{"formula": "monoclinic hafnium dioxide", "sg": "P2_1/c", "case": "Sr substituting for Hf paired with Ta substituting for Hf (Sr(Hf)–Ta(Hf)), charge -2, spin 1/2, about C1 symmetry, nucleus: O with 1 Ta at 2.04 Å and 2 Hf at 2.06 to 2.12 Å, 2.04 Å from the atom with the most spin", "xc": "HSE06", "¹⁷O hyperfine coupling (Axx + Ayy + Azz)/3 [MHz]": 3.72, "¹⁷O dipolar hyperfine coupling T (A∥ = a_iso + 2T) [MHz]": -3.47, "∫(ρ↑ − ρ↓) dV over the atom's Voronoi cell [electrons]": 0.038, "integrated p spin density inside the atomic PAW sphere [electrons]": 0.004}
{"formula": "monoclinic zirconium oxide", "case": "Al substituting for Zr paired with Si substituting for Zr (Al(Zr)–Si(Zr)), charge 0, spin 1/2, about C1 symmetry, nucleus: O with 4 Zr at 2.14 to 2.36 Å, 2.51 Å from the atom with the most spin", "xc": "PBEsol on HSE06 geometries", "remark": "a lower, rearranged state exists", "¹⁷O hyperfine coupling (Axx + Ayy + Azz)/3 [MHz]": -11.3, "¹⁷O dipolar hyperfine coupling T (A∥ = a_iso + 2T) [MHz]": -8.05, "¹⁷O quadrupole coupling constant [MHz]": -0.89, "∫(ρ↑ − ρ↓) dV over the atom's Voronoi cell [electrons]": 0.050}
{"formula": "theta-aluminium oxide", "case": "Ga substituting for Al paired with Mg substituting for Al (Ga(Al)–Mg(Al)), charge 0, spin 1/2, on the Al site with 4 O at a mean 1.77 Å and the Al site with 6 O at a mean 1.93 Å, about C1 symmetry, nucleus: O with 3 Al at 1.76 to 1.90 Å, 2.92 Å from the atom with the most spin", "xc": "PBEsol on HSE06 geometries", "remark": "HSE06, which gave the structure, may spread the hole too far", "¹⁷O hyperfine coupling (Axx + Ayy + Azz)/3 [MHz]": -5.11, "¹⁷O dipolar hyperfine coupling T (A∥ = a_iso + 2T) [MHz]": -8.92, "¹⁷O quadrupole coupling constant [MHz]": 1.90, "∫(ρ↑ − ρ↓) dV over the atom's Voronoi cell [electrons]": 0.056}